Calculated properties

Crystal; Symmetry; System; Functional; Result
chalcopyrite copper gallium ditelluride; -; -; r2SCAN with spin-orbit coupling; "r2SCAN spin splitting at the conduction band minimum 0.000 meV; Rashba coupling strength αR at the bottom of the conduction band in r2SCAN 0.00 eV Å; valley splitting energy at the top of the valence band with the r2SCAN meta-GGA 0.000 meV"
PbSrS₂; I4₁/amd; -; DFT-HSE06; calculated electronic band gap 2.22 eV
BiPbAsTe; P4/mmm; -; r2SCAN+rVV10; "ρ 8.54 g/cm3; formation energy with respect to competing phases 187 meV atom⁻¹; E_coh 2.88 eV atom⁻¹; DOS at EF 0.12 per eV per atom"
BaRh2B2; I4/mmm; wavelength: 633, thickness: 10; DFT-PBEsol; "minimum plasma energy over polarizations 2.56 eV; intermediate-to-maximum principal plasma frequency ratio 1; R at 633 nm 39 %; localised surface plasmon Q factor (−ε1/ε2) for 633 nm light 0.00; L* colour parameter 69; a* -2"
Sn₂Pb₃Cs; P3̄m1; -; r2SCAN+rVV10; average volume per atom 35.3 Å^3/atom
molybdic oxide-II; -; -; r2SCAN+D4; average electron effective mass 1.08 m0
Ni₃CuO₄; I4/mmm; -; r2SCAN+U; calculated electronic band gap 0.00 eV
AlAcO₃; Pm3̄m; -; an independent-particle absorption spectrum (r2SCAN, shifted to HSE06's gap); "threshold energy hν for an absorption coefficient of 1 per micron 7.09 eV; electronic contribution to the relative permittivity at the independent-particle level 3.92; Δn(ω→0) in the IPA 0.000; long-wavelength refractive index (IPA) 1.98; birefringence at 589 nm (if below the direct band gap) 0.000; refractive index at 589 nm (for photon energies below the direct gap) 2.00"
Li4Au2InSn; P-4m2; -; DFT-r2SCAN; "transparency bandwidth above the lowest plasmon energy 0.00 eV; hyperbolic bandwidth 0.00 eV; chroma C* 61; L* colour parameter 90; a* -10; colour coordinate b* 60"
CaGeSiO₅; C2/c; -; DFT-HSE06; average volume per atom 10.8 Å^3/atom
SrAlSiH; P3m1; -; r2SCAN, averaged at 300 K; mean hole effective mass mh* 0.69 m0
V₂LiO₅F; Cm; -; r2SCAN+rVV10; magnetic moment 0.00 μB/atom
Be2B3P7O24; P2; -; r2SCAN+rVV10; average volume per atom 11.0 Å^3/atom
VMgLiO₄; Cmcm; -; DFT-r2SCAN; "optical permittivity ε_opt 3.41; minimum optical vibrational frequency 116 cm⁻¹; highest Γ-point phonon frequency including LO–TO splitting 985 cm⁻¹; inverse effective dielectric constant (1/ε∞ − 1/ε_0) 0.181"
Th2CTe; R-3m; -; vdW-DF3-opt2; magnetic moment 0.00 μB/atom
LaCo2SiB; I4mm; -; DFT-r2SCAN; average volume per atom 14.9 Å^3/atom
In₂Ir₃La; P6/mmm; -; DFT-r2SCAN; "ρ 13.04 g/cm3; formation energy with respect to competing phases 145 meV atom⁻¹; E_coh 5.40 eV atom⁻¹; DOS at EF 0.72 per eV per atom"
Y2TeF4; R-3m; -; DFT-r2SCAN; average volume per atom 15.5 Å^3/atom
YBiAs₂O₈; I4̄m2; -; DFT-HSE06; "calculated direct gap Eg^dir 4.81 eV; ρ 5.83 g/cm3; formation energy with respect to competing phases 12 meV atom⁻¹"
LiSi₂As₃; Cc; -; r2SCAN+D4; "smallest separation ΔE_min to the next band for near-edge hole states 0.20 eV; lowest hole effective mass in any crystal direction 0.16 m0; largest principal effective mass of holes 2.44 m0; vertical energy spacing from the valence band edge to the next band below 0.29 eV; average effective mass of the heavier carrier 0.40 m0; electron–hole directional contrast 24.7"
PdTe₃Se₂; P3̄m1; -; r2SCAN+rVV10, for the best-conducting or the mean polarisation; lowest plasmon energy ħω_p (highest-conductivity or averaged polarization) 19.14 eV
NbSbO₄; Pnna; -; DFT-r2SCAN; magnetic moment 0.00 μB/atom
NaIrS2; P-3m1; -; DFT-HSE06; calculated direct gap Eg^dir 2.36 eV
LaAgI₄O₁₂; Cc; -; r2SCAN+D4; average volume per atom 16.1 Å^3/atom